DFT results

Compound & Functional & Remark & Result \\
\hline
substitutional P at the Se site in a freestanding 2H-WSe2 monolayer under a tensile biaxial strain of 2% & r²SCAN+rVV10 & a lower bound, as the guest's own compounds aren't counted; not checked against measurements & neutral formation energy, W-rich, with P from black P 0.64 eV; neutral formation energy, Se-rich, with P from black P 1.44 eV \\
Sn_W–H_ad complex in free-standing monolayer 2H-WS2 & rev-vdW-DF2 & the same atoms are lower as another defect; a lower bound, as the guest's own compounds aren't counted; not checked against measurements & charge-neutral defect formation energy, W-rich, with α-Sn and H2 gas as the Sn and H references 5.57 eV; charge-neutral defect formation energy, S-rich, with α-Sn and H2 gas as the Sn and H references 3.08 eV \\
Zr_Mo–H_ad complex in free-standing monolayer 2H-MoSe2 & rev-vdW-DF2 & the same atoms are lower as another defect; a lower bound, as the guest's own compounds aren't counted; not checked against measurements & neutral defect formation energy under Mo-rich conditions, with Zr referenced to hcp Zr and H to H2 gas -0.16 eV; neutral defect formation energy under Se-rich conditions, with Zr referenced to hcp Zr and H to H2 gas -2.00 eV \\
tantalum adatom on a free-standing trigonal-prismatic (2H) MoS2 monolayer & rev-vdW-DF2 & the same atoms are lower as another defect; not checked against measurements & formation energy of the neutral defect relative to bulk bcc Ta 4.81 eV \\